Q: What does r2SCAN meta-GGA give for FeB-type MnB (+0.75% isotropic strain within the (010) plane)?
A: The maximum first-shell B–neighbour separation r_max is 1.797 angstrom and the strain component in the direction normal to (010) is -0.405 %.

Q: What does SevenNet-l3i5 (machine-learned potential) give for MoCu5 (P-62m)?
A: The K0 is 169 GPa.

Q: What does DFT (PBEsol) give for Fe2PtNiN (P4/mmm)?
A: The electronic density of states near the Fermi level (within about 0.2 eV) is 0.828 states/eV per atom, the degree of spin polarisation around EF is -64.25 %, the G_Hill is 100.4 GPa, the Young's modulus E in the Hill approximation is 265.0 GPa, the elastic constant C11 is 409.9 GPa and the elastic constant C12 is 153.8 GPa.

Q: What does DFT (PBEsol) give for Sn4NO (I41md)?
A: The electronic density of states near the Fermi level (within about 0.4 eV) is 0.366 states/eV per atom.